First-principles data

A (100) slab of beta-gallium oxide (t_film = 6.0 Å) was studied in PBE, where its ionization potential equals 7.05 eV.